Computed values

The (0001) face of Bi2SiTe4 [R-3m, No. 166] was studied in r2SCAN+rVV10, where its ionization energy equals 5.09 eV.
The (10-14) face of TiVO3 [R-3, No. 148] was studied in r2SCAN+U, where its ionization energy equals 4.41 eV.